Calculated properties

Task: estimate the HSE06 on r²SCAN+rVV10 geometries result for 2H-MoS2 (P63/mmc) with 6.25% of the S atoms replaced by F (2.3×10²¹ cm⁻³) (3D bulk layered phase, charge-neutral ordered dopants, undoped r2SCAN+rVV10 cell, dopant site with only a mirror plane (m), no spin-orbit) (remark: not checked against measurements).
Answer: theoretical band gap of the pristine host 1.489 eV

Q: What does PBE0-D3(BJ) on r²SCAN+rVV10 geometries give for the reaction Mg-O + HF → Mg-F + H-O of one molecule with one Mg-O bond in CaMgSi2O6 glass (at one 1.91 Å bond picked for a low product, with the attacked Mg bonded to 5 O, and the leaving O to 1 Si, 1 Mg and 1 Ca at angles of 98° and 123° to the bond) (remark: the same calculation in r2SCAN+rVV10 missed its lab check on reaction energies; a learned potential made the glass; other bonds change too; the search is unsure in glasses with a metal; the molecule falls apart with no barrier; the attacked bond doesn't fully break)?
A: The ΔE_r with respect to the isolated gas molecule and the empty glass host (exothermic if < 0) is -1.64 eV.

Task: estimate the HSE06 (partly with r²SCAN force constants) + T-matrix and Boltzmann transport result for Ta_C in 4H-SiC (4H, C(k) site, q = +2, 1 unpaired electron, off-center Ta, phonon-carrier scattering neglected, directionally averaged) (remark: the same calculation in r2SCAN missed its lab check on dopants that give free carriers; the defect's scattering is probably a little low; leaves out scattering by the defect's spin or reorientation; rough, as it's largely extrapolated to long waves; from a small supercell, whose images affect the defect strongly).
Answer: phononic thermal conductivity at room temperature with 1 × 10²¹ defects per cubic centimetre 28.7 W/(m K)

Task: estimate the DFT (r2SCAN) result for interstitially incorporated Ta in amorphous InGaZnO4 (+5 charge state, average over supercells) (remark: a learned potential made the glass).
Answer: Bader atomic charge of Ta at the migration starting point 3.04 e, total spin magnetic moment at the initial NEB endpoint 0.0 μ_B, distance between Ta and the closest neighboring atom in the initial configuration for migration 1.90 Å and strain energy of the glass in the initial state of migration 10.09 eV